Simulation summary

crystal & symmetry & theory & result \\
\hline
AgPd2Sc & No. 123 & HSE & density of states N(E) averaged over approximately EF ± 0.2 eV 0.216 states/eV per atom; Fermi velocity averaged over the Fermi surface 3.871 10⁵ m/s \\
Li2InAlSe2S2 & C2 & r²SCAN & mean atomic volume 22.7 A^3/atom \\